Crystal  Symmetry  Functional  Remark  Energy of mixing from Ba3MgO and Ba3PbO in the Pm-3m structure [meV/atom]
Ba6MgPbO2  Fm-3m  r2SCAN+D3(BJ)  doubtful  27.51